KCo(HCO2)3 (C2/c) / r2SCAN+U / rms displacement of O along the a axis at 298 K 0.144 Å / rms vibrational amplitude of O in the b direction at 298 K 0.134 Å / root mean square atomic displacement (O, ∥ c, 298 K) 0.148 Å
BaSF (#12), p-type carriers / HSE06 + SOC / largest ratio of power factor to scattering time at 300 K 19 ×10¹⁰ W/(m K² s) / largest ratio of power factor to scattering time at 600 K 26 ×10¹⁰ W/(m K² s) / largest ratio of power factor to scattering time at 900 K 27 ×10¹⁰ W/(m K² s)